DFT results

Q: What does optB88-vdW//rev-vdW-DF2 give for H loss from adsorbed CH<sub>3</sub>OH to give CH<sub>2</sub>OH* and H* on Rh(111) after preadsorption of 1.9 C5H5 per nm² (1.57 nm² cell) (remark: the same calculation in rev-vdW-DF2 missed its lab check on clean surfaces' barriers)?
A: The energy barrier for the surface reaction from the adsorbed initial state is 0.77 eV and the reverse barrier height, E<sub>b</sub>,rev, from products at infinite separation on the surface is 0.76 eV.